Simulation summary

Na$_{2}$Li$_{2}$AgCl$_{5}$ (Immm, No. 71) / r2SCAN+rVV10 / max. Brillouin FOM (n⁷p²/ρv) 153.8 10⁻⁹ m² s/kg / pressure coefficient of the mean refractive index 11.22 10⁻³ per GPa / highest photoelastic stress coefficient 6.3 per TPa / maximum acousto-optic figure of merit M$_{2}$ for longitudinal waves 4.83 10⁻¹⁵ s³/kg